{"compound": "Al1 Nb2 Ru4 Ti1", "space_group": "R-3m, rhombohedral", "method": "LDA", "density of states within about 0.4 eV of the Fermi level [states/eV per atom]": 0.595}
{"compound": "F6 Ga1 H6 In1 N2", "space_group": "Cm, monoclinic", "method": "LDA", "calculated band gap [eV]": 4.70}
{"compound": "Ir1 Sr2 Zn1(11-20)", "space_group": "R3m, rhombohedral", "system": "19.5 Å thick film", "method": "HLE17", "calculated band gap [eV]": 0.00}
{"compound": "YGeS", "space_group": "I4/mmm", "system": "(100) surface, 7.5 Å film", "method": "vdW-DF3-opt2", "work function [eV]": 4.88}
{"compound": "Co1 Ni1 Si1", "space_group": "Pnma, orthorhombic", "system": "Mg(Co), sublattice concentration 1/8", "method": "r2SCAN", "substitution energy [eV]": 0.37}
{"compound": "Sc2SeS", "space_group": "P63/mmc", "system": "neutral Sc vacancy, 32-atom cell", "method": "SOGGA", "remark": "doubtful: the average over energy may be far from the value at the Fermi level itself, and can even change the other way", "density of states within about 0.4 eV of the Fermi level [states/eV per atom]": 0.407}
{"compound": "Ca2 I6 Mn1", "system": "isolated sheet", "method": "r2SCAN+rVV10", "ionization energy [eV]": 6.49}
{"compound": "Ag1 As2 Ce1", "space_group": "P4/nmm, tetragonal", "method": "HSE06", "remark": "doubtful: it includes the strain energy of another functional's geometry", "formation energy [eV/atom]": -1.05}
{"compound": "Mg2Zn3Se5", "space_group": "I-4m2", "system": "(100) surface, 8.1 Å film", "method": "r2SCAN+D3(BJ)-ATM", "electron affinity [eV]": 3.54}
{"compound": "In5GaP3Sb3", "space_group": "P3m1", "system": "Sn substituting for Sb (site 1 of 3), 1 in 9", "method": "PBEsol", "substitution energy [eV]": 0.59}
{"compound": "Ba1 Br2 H2 O7", "space_group": "C2/c, monoclinic", "method": "HSE06", "lattice constant a [Å]": 13.01, "lattice constant b [Å]": 8.091, "lattice constant c [Å]": 9.052, "β of the conventional cell [°]": 131.7}
{"compound": "Au2 In2 Sn1(010)", "space_group": "P2_1/m, monoclinic", "system": "7.1 Å thick film", "method": "r2SCAN", "mean distance to the nearest neighbour [Å]": 2.784, "distance between the film's outermost nuclei [Å]": 5.179, "shortest distance between two atoms [Å]": 2.711}
{"compound": "Ca1 In2 Ni2", "space_group": "I4/mmm, tetragonal", "system": "neutral Ca(Ni), 25 atoms per supercell, pure elements as reference", "method": "WC", "remark": "doubtful: it includes the strain energy of another functional's geometry", "formation energy [eV]": 0.64}
{"compound": "Bi2 S1 Sb2 Te5", "system": "neutral V(Bi) (next to 2 S and 4 Te) in a sheet, 20 atoms per supercell, pure elements as reference", "method": "PBEsol", "remark": "doubtful: the cell, or its vacuum, may be too small for this result", "formation energy [eV]": 1.80}
{"compound": "Cd1 Hg1 Te2", "space_group": "Pm, monoclinic", "system": "Al(Hg) (site 1 of 3), sublattice concentration 1/6", "method": "LDA", "remark": "doubtful: it includes the strain energy of another functional's geometry", "substitution energy [eV]": 0.05}
{"compound": "Al1 N8 Sc7", "space_group": "Pmmm, orthorhombic", "system": "O(N) (site 1 of 4), sublattice concentration 1/16", "method": "HSE06", "calculated widest gap near the Fermi level [eV]": 1.053, "calculated gap between filled and empty levels [eV]": 0.000}
{"compound": "Ir1 O1 Ti3", "space_group": "Cmcm, orthorhombic", "method": "HSE12s", "density of states within about 0.4 eV of the Fermi level [states/eV per atom]": 0.467}
{"compound": "BaRh2Si9", "space_group": "P-1", "system": "neutral H interstitial, 48-atom cell", "method": "LDA", "calculated gap between filled and empty levels [eV]": 0.000}
{"compound": "As2 In5 P2 Sb1(010)", "space_group": "Cm, monoclinic", "system": "6.5 Å thick film", "method": "HISS", "electron affinity [eV]": 4.32}
{"compound": "Au1 Br1 Ga1 I3", "space_group": "P1, triclinic", "system": "isolated sheet, layer count 2", "method": "rev-vdW-DF2", "hole mass (harmonic mean over directions) [m_e]": 0.943}
{"compound": "Ru6 Ta1 Ti4 W1", "space_group": "Imm2, orthorhombic", "method": "r2SCAN", "density of states within about 0.4 eV of the Fermi level [states/eV per atom]": 0.777, "energy of mixing from Ta5WRu6 and Ti5WRu6 in the Immm structure [meV/atom]": 26.58}
{"compound": "Ag1 Cd1 Y10", "space_group": "I4/mmm, tetragonal", "method": "HSE06", "transverse speed of sound in a polycrystal [km/s]": 2.014, "elastic Debye temperature [K]": 212.3}
{"compound": "YbVO4 (ytterbium vanadate)", "space_group": "I4_1/amd, tetragonal", "system": "(110) surface, 4.9 Å thick film", "method": "PET-OMat-S (machine-learned potential)", "surface energy [J/m2]": 0.72}
{"compound": "In2 P1 Sb1", "space_group": "Pm, monoclinic", "system": "neutral V(In) (site 5 of 6), 24 atoms per supercell, pure elements as reference", "method": "PBEsol", "formation energy [eV]": 2.64}